Simulation summary

With r2SCAN+rVV10, we obtain for Tl4Ba3S5 in P-3m1 an enthalpy of formation of -1.42 eV atom⁻¹.
Calculations on Li3Si2 in R-3m with r2SCAN+rVV10 yield an enthalpy of formation of -0.07 eV atom⁻¹.
With r2SCAN+rVV10, we obtain for Ti$_6$C$_3$O$_4$ in C2/m, #12 an enthalpy of formation of -2.20 eV atom⁻¹.
Experimentally, SnTe (Fm-3m) has a formation enthalpy of -60.67 kJ/mol, or -0.3144 eV/atom. With r2SCAN+rVV10, we obtain for SnTe in P6$_3$/mmc, #194 an enthalpy of formation of -0.22 eV atom⁻¹.
With r²SCAN, we obtain for NaPb$_6$S$_7$ in R$\bar{3}$, #148 an enthalpy of formation of -0.71 eV atom⁻¹.
With r²SCAN, we obtain for CuSiP$_2$ in I$\bar{4}$2d, #122 an enthalpy of formation of -0.17 eV atom⁻¹.
Calculations on Na$_2$SnBi in P4/mmm, #123 with r2SCAN+rVV10 yield an enthalpy of formation of -0.30 eV atom⁻¹.
With r²SCAN, we obtain for CdTl$_2$In in Fm$\bar{3}$m, #225 an enthalpy of formation of 0.07 eV atom⁻¹.
With r²SCAN, we obtain for Hf2Ta5Ag in P4/mmm an enthalpy of formation of 0.01 eV atom⁻¹.
With r²SCAN, we obtain for MoTcRh$_2$ in I4/mmm, #139 an enthalpy of formation of -0.16 eV atom⁻¹.
Calculations on BiSF in Pnma, #62 with r2SCAN+rVV10 yield an enthalpy of formation of -1.44 eV atom⁻¹.
Experiment gives MoO3(H2O)1 (hexagonal) a formation enthalpy of -1072 kJ/mol (298 K). With r2SCAN+D4, we obtain for MoO3·H2O in Cmc21 an enthalpy of formation of -1.64 eV atom⁻¹.